## SiC (P63mc), S on C's site at the Si core of the Frank partial of vacancy type, 4H polytype, Burgers vector 1/4[0001], line along ⟨11-20⟩, fault plane (0001), lowest core structure found, one defect per 12.3 Å of line
HSE06 on r²SCAN geometries results
remark: the same calculation in r2SCAN missed its lab check in Si
binding energy to the dislocation (positive = attractive) at a Fermi level 0.59 eV above the VBM: 1.78 eV
binding energy to the dislocation (positive = attractive) at a Fermi level 2.27 eV above the VBM: 2.78 eV

## GaN (P6₃mc), N-site F at a full basal ⟨a⟩ screw dislocation, Burgers vector 1/3⟨11-20⟩, line along ⟨11-20⟩, core structure: shuffle set, in the middle of a six-membered ring, one defect per 12.7 Å of line
HSE06 on r²SCAN geometries results
remark: the same calculation in r2SCAN missed its lab check in Si
binding energy to the dislocation (positive = attractive) at a Fermi level 0.16 eV above the VBM: 1.43 eV
binding energy to the dislocation (positive = attractive) at a Fermi level 2.98 eV above the VBM: 2.66 eV

## AlAs (F-43m), interstitial H at the core of the 30° Shockley partial dislocation with As core atoms, Burgers vector 1/6⟨112⟩, line along ⟨110⟩, glide plane (111), core structure: glide set, with its core atoms paired along the line, one defect per 16.1 Å of line
r2SCAN meta-GGA results
remark: this method missed its lab check in Si; includes the potential of a charged line, which depends on the cell
binding energy to the dislocation in charge state -1 (positive = attractive): 1.45 eV
binding energy to the dislocation in charge state +1 (positive = attractive): 0.14 eV

## GaSb (F-43m), Zn_Ga at the Ga core of the 90° Shockley partial dislocation, Burgers vector 1/6⟨112⟩, line along ⟨110⟩, glide plane (111), core structure: glide set, with the double-period reconstruction, one defect per 17.3 Å of line
r2SCAN meta-GGA results
remark: this method missed its lab check in Si; includes the potential of a charged line, which depends on the cell
binding energy to the dislocation (positive = attractive) at a Fermi level 0.07 eV above the VBM: 0.04 eV
binding energy to the dislocation (positive = attractive) at a Fermi level 0.37 eV above the VBM: -0.05 eV

## Si (Fd-3m), Pd substituting for Si at the 90° Shockley partial, Burgers vector 1/6⟨112⟩, line along ⟨110⟩, glide plane (111), core structure: glide set, with the single-period reconstruction, one defect per 15.4 Å of line
HSE06 on r²SCAN geometries results
remark: the same calculation in r2SCAN missed its lab check
binding energy to the dislocation in charge state 0 (positive = attractive): 1.88 eV
binding energy to the dislocation in charge state -1 (positive = attractive): 1.87 eV

## BAs (F-43m), P_B at the B core of the 30° Shockley partial dislocation, Burgers vector 1/6⟨112⟩, line along ⟨110⟩, glide plane (111), core structure: glide set, with its core atoms paired along the line, one defect per 13.5 Å of line
r2SCAN meta-GGA results
remark: this method missed its lab check in Si
binding energy to the dislocation in charge state 0 (positive = attractive): 1.71 eV

## InP (F-43m), Si on P's site at the perfect screw dislocation, Burgers vector 1/2⟨110⟩, line along ⟨110⟩, core structure: glide set, reconstructed with a double period, one defect per 16.7 Å of line
r2SCAN meta-GGA results
remark: this method missed its lab check in Si; the core shifts or is rebuilt, so it depends on the defects' spacing
binding energy to the dislocation (positive = attractive) for a mid-gap Fermi level, charge state +1 at the core and -1 in the bulk: 0.70 eV
binding energy to the dislocation in charge state 0 (positive = attractive): 0.85 eV
binding energy to the dislocation in charge state -1 (positive = attractive): 0.65 eV

## GaAs (F-43m), Al_Ga at the Ga core of the 90° Shockley partial dislocation, Burgers vector 1/6⟨112⟩, line along ⟨110⟩, glide plane (111), core structure: glide set, with the double-period reconstruction, one defect per 16.0 Å of line
r2SCAN meta-GGA results
remark: this method missed its lab check in Si
binding energy to the dislocation in charge state 0 (positive = attractive): 0.03 eV

## Ta (Im-3m), ruthenium replacing tantalum at the 71-degree mixed (1/2)⟨111⟩ dislocation, Burgers vector 1/2⟨111⟩, line along ⟨111⟩, glide plane (110), one defect per 8.5 Å of line
r²SCAN on PBEsol geometries results
remark: this method missed its lab check
E_b to the dislocation, positive if attractive: 0.32 eV

## Au (Fm-3m), Ir on Au's site at the 1/2⟨110⟩ 60° dislocation, Burgers vector 1/2⟨110⟩, line along ⟨110⟩, glide plane (111), one defect per 8.7 Å of line
RPBE on PBEsol geometries results
remark: the same calculation in r2SCAN missed its lab check in other metals
E_b to the dislocation, positive if attractive: 0.07 eV

## ZnO (P6₃mc), Zn-site Cd at a full basal ⟨a⟩ screw dislocation, Burgers vector 1/3⟨11-20⟩, line along ⟨11-20⟩, core structure: shuffle set, in the middle of a six-membered ring, one defect per 12.9 Å of line
r2SCAN meta-GGA results
remark: this method missed its lab check in Si
binding energy to the dislocation in charge state 0 (positive = attractive): 0.53 eV

## AlSb (F-43m), Ga_Al at the Sb core of the 90° Shockley partial dislocation, Burgers vector 1/6⟨112⟩, line along ⟨110⟩, glide plane (111), core structure: glide set, with the double-period reconstruction, one defect per 17.5 Å of line
r2SCAN meta-GGA results
remark: this method missed its lab check in Si
binding energy to the dislocation in charge state 0 (positive = attractive): 0.04 eV